Calculated properties

Compound	Space group	Case	Theory	Remark	Result
wurtzite GaN	P63mc	Rh on Ga's site, charge 0, spin 1, about C3v symmetry, nucleus: N with 3 Ga at 1.96 Å and 1 Rh at 1.99 Å, 1.99 Å from the atom with the most spin	r2SCAN on HSE06 geometries	in a test radical the isotropic part was over 25% off the all-electron value	¹⁴N isotropic hyperfine coupling constant -0.13 MHz; axial part b of the ¹⁴N hyperfine interaction (A∥ = a_iso + 2b) -1.32 MHz
wurtzite AlN	P63mc	Zn on Al's site next to a vacancy of N, charge -1, spin 1/2, about Cs symmetry, nucleus: N with 4 Al at 1.87 to 1.91 Å, 4.84 Å from the atom with the most spin, mean of 2 alike	HSE06	-	¹⁴N isotropic hyperfine coupling constant 17.6 MHz; axial part b of the ¹⁴N hyperfine interaction (A∥ = a_iso + 2b) 1.63 MHz; ¹⁴N NQCC 0.14 MHz; ηQ 0.69; Voronoi spin population of the atom 0.040 electrons; atomic s spin population ρs (PAW sphere) 0.006 electrons